Task: estimate the ωB97X-D3(BJ) result for the gas-phase abstraction by atomic Cl from Co(tmeda)Cl$_{2}$, giving Co(CH$_{3}$N(CH$_{2}$)CH$_{2}$CH$_{2}$N(CH$_{3}$)CH$_{3}$)Cl$_{2}$ and HCl (tmeda: tetramethylethylenediamine) (remark: spin-contaminated).
Answer: q_Co (Hirshfeld, product 1) 0.19 e